Calculated properties

According to PBEsol+SOC, Ba2UCrO6 (P4/mmm, tetragonal) (P4/mmm order with 67% unlike pairs) has a total magnetic moment per atom of 0.4 Bohr magnetons per atom.